Computed values

We ran HSE06 with spin-orbit coupling on SnAlSrH in P3m1 and found that its theoretical bandgap energy is 0.87 eV.